Formula & Space group & Method & Shear modulus (Hill average) [GPa] & Young's modulus (Hill average) [GPa] & Elastic constant C11 [GPa] & Elastic constant C12 [GPa] & Elastic constant C13 [GPa] & Elastic constant C33 [GPa] \\
\hline
InGa$_{6}$As$_{3}$Sb$_{4}$ & R3m & PET-OMat-S (machine-learned potential) & 26.47 & 66.87 & 83.18 & 28.88 & 25.73 & 97.26 \\
Sc2CoAlO6 & R3 & SevenNet-l3i5 (machine-learned potential) & 39.75 & 110.3 & 250.4 & 172.6 & 105.2 & 222.5 \\
Fe$_{4}$GaAlN$_{2}$ & P$\bar{6}$m2 & PET-OMat-S (machine-learned potential) & 59.08 & 156.3 & 203.6 & 104.3 & 115.8 & 256.6 \\
VCrIr$_{6}$ & P4/mmm & DFT (PBEsol) & 238.3 & 582.8 & 702.0 & 120.0 & 230.9 & 585.2 \\